DFT results

aluminum tin selenide (Al$_2$SnSe) [No. 122]; TM; hole conductivity effective mass (directional harmonic mean) 0.498 m_0